r²SCAN ΔSCF on r²SCAN+rVV10 geometries gives a C atom (in a molecule with no bond to the surface; bonded to H, O and C) of intact adsorbed butanal on α-cristobalite SiO2(101) with 2.4 OSiMe3 and 2.4 OH per nm² (coverage 0.61 per nm²) (remark: not checked against measurements; one of several forms of this termination; at best metastable, as a reacted form is lower; less sure, as electrons probably drifted into a level that the hole pulls down) a core-level C 1s binding-energy shift (relative to C bonded to H, O and C in gaseous butanal) of -0.88 eV and a final-state (screening) part of the C 1s shift (relative to C bonded to H, O and C in gaseous butanal) of -1.19 eV.